First-principles data

Sr2CuRuO6 (R-3) by DFT (r2SCAN) → density 6.10 g/cc, cohesive energy 4.97 eV/atom
Fe₃O₄ (P4₁) by r2SCAN+U → maximum atomic magnetic moment μ_max 3.92 μB, net magnetization 0.62 T, energy by which FM order is favored over the best competing order -200.7 meV per magnetic atom; vs experimental value: Fe3O4 (Fd-3m): ordered moment = 3.82 μB (single crystal, for Fe, 298 K, A (tetrahedral) site, 1.2% Ti, room temperature uncertain); Fe3O4 (magnetite, Fd-3m): saturation magnetisation = 0.603 T (298 K)
ReMn2H6 (Fm-3m) by r2SCAN+rVV10 → magnetic moment 0.00 μB per atom
KSrSb (P6₃/mmc) by optB86b-vdW → atomic volume 34.3 Å3/atom